| Crystal | Space group | System | Functional | Remark | Result |
|---|---|---|---|---|---|
| Mg2Ti3O8 | No. 186 | - | DFT-r2SCAN | - | electronic contribution to the dielectric constant from r2SCAN 4.59 |
| Li2Ca6Tl | No. 69 | (010) slab | DFT-r2SCAN | - | non-dissociative NH3 adsorption energy with the r2SCAN functional -0.75 eV |
| Fe5Si | Immm | - | DFT-r2SCAN | - | net magnetization 2.04 μ_B/atom |
| CuHgInTe3 | No. 122 | - | DFT-HSE06 | - | computed VBM–CBM gap 0.59 eV |
| Tm3N2 | No. 164 | - | r²SCAN+rVV10 | - | average volume per atom 16.8 Å³ per atom |
| ZrTi2N3 | No. 71 | - | DFT-r2SCAN | - | crystal density 6.08 g/cm3; formation energy ΔE_cp relative to the most competing phases 61 meV/atom; cohesive energy per atom 6.79 eV per atom; DOS at the Fermi level 0.40 per eV per atom |
| Fe2AlSi | No. 221 | (210) slab | DFT-r2SCAN | - | surface energy per unit area 2.09 J/m^2 |
| Zn2SnSiP4 | No. 82 | copper replacing zinc | the study of a defect (r²SCAN, against HSE06's band edges) | - | defect formation energy E_f (E_F at midgap, most favorable chemical potentials) 0.20 eV; ΔH_f of the defect at E_F = E_VBM + E_g/2 on its energetically preferred site, in its most favorable growth limit 0.20 eV |
| Lu2Pt | No. 62 | - | r²SCAN+rVV10 | - | bulk elastic modulus 90 GPa |
| BiTiO3Cl | Pnma | - | DFT-HSE06 | - | computed VBM–CBM gap 4.10 eV |
| Zr6ON5 | C2/m | - | DFT-r2SCAN | - | Wulff shape elongation 1; flatness of the minimum-surface-energy crystal shape 1.01; average surface energy of the equilibrium crystal shape 1.571 J/m^2; formation energy at a particle size of 5 nm -1.888 eV per atom; equilibrium morphology sphericity 0.84 |
| Mn8Si2B3 | Pmmn | (011) surface | DFT-r2SCAN | - | surface energy per unit area 2.35 J/m^2 |
| HgCd3Se4 | P-43m | - | r²SCAN+rVV10 | - | average volume per atom 28.5 Å³ per atom |
| Ca7Ni12TiO32 | No. 8 | - | r²SCAN+U | - | enthalpy of formation -1.63 eV per atom |
| ZrAuZn4 | No. 191 | - | DFT-r2SCAN | - | crystal density 9.52 g/cm3; formation energy ΔE_cp relative to the most competing phases 13 meV/atom; cohesive energy per atom 2.80 eV per atom; DOS at the Fermi level 0.39 per eV per atom |
| HgGa4Sb4Te | No. 160 | (11-20) slab | HSE06, as a correction to r²SCAN+rVV10 | - | HSE06-calculated ionization energy (IE) 4.76 eV; depth of the HSE06 conduction band edge below the vacuum level at the most stable surface 3.97 eV |
| Nd2(C4H4O4)2(C2O4)·2H2O | P-1 | - | r²SCAN+rVV10 | - | bulk elastic modulus 33 GPa |
| SrBiFeTiO6 | No. 146 | - | DFT-r2SCAN | - | net magnetization 0.00 μ_B/atom |
| Cr3Ni12Zn | No. 123 | - | DFT-r2SCAN | - | crystal density 8.76 g/cm3; formation energy ΔE_cp relative to the most competing phases 15 meV/atom; cohesive energy per atom 4.25 eV per atom; DOS at the Fermi level 0.94 per eV per atom |
| Ba5Sb2O2 | No. 123 | - | evGW0 | - | computed VBM–CBM gap 1.36 eV |
| Mg15CdGa8P8N32 | No. 1 | - | r²SCANh | - | average volume per atom 11.0 Å³ per atom |
| GaNb3O9 | No. 26 | - | r²SCANh | - | average volume per atom 12.0 Å³ per atom |
| In7TiAs8S32 | I-4 | - | r²SCAN+rVV10 | the magnetic order is undecided | highest magnetic moment on any atom 0.56 μ_B; spontaneous magnetization 0.01 T; energy gain of the FM state over the most stable alternative spin configuration 0.0 meV per magnetic atom |
| Ba24Zr5MoO36 | P-3 | - | DFT-r2SCAN | - | crystal density 6.09 g/cm3; formation energy ΔE_cp relative to the most competing phases 52 meV/atom; cohesive energy per atom 5.84 eV per atom |
| double perovskite Ca2ZnWO6 | - | - | DFT-r2SCAN | - | bulk elastic modulus 157 GPa |
| MgCdTe2 | No. 115 | arsenic replacing tellurium | the study of a defect (r²SCAN+rVV10, against HSE06's band edges, with one trapped carrier's self-interaction removed) | - | defect formation energy E_f (E_F at midgap, most favorable chemical potentials) 0.56 eV |
| Ca7LaAg16Te16 | No. 164 | - | HSEsol | - | enthalpy of formation -0.81 eV per atom |
| NaSn2Se3 | C2/m | (131) surface | r²SCAN+rVV10 | - | surface energy per unit area 0.35 J/m^2 |
| CsCrF4 | No. 189 | - | r²SCAN+U | - | Wulff shape elongation 1.4; flatness of the minimum-surface-energy crystal shape 1; percentage of total facet area from the dominant form in the equilibrium morphology 61 %; average surface energy of the equilibrium crystal shape 0.39 J/m^2; formation energy at a particle size of 5 nm -3.065 eV per atom; equilibrium morphology sphericity 0.92 |
| melilite-type Sr2MnGe2OS6 | - | - | DFT-r2SCAN | - | net magnetization 0.00 μ_B/atom |
| TiS3 | No. 11 | - | r²SCAN+rVV10 | - | area-normalized exfoliation energy 22.7 meV Å⁻² |
| UNiGa5 | No. 123 | - | DFT-r2SCAN | - | highest magnetic moment on any atom 2.15 μ_B; spontaneous magnetization 0.00 T; absolute DOS spin polarization at E_F 0.00 %; energy gain of the FM state over the most stable alternative spin configuration -117 meV per magnetic atom |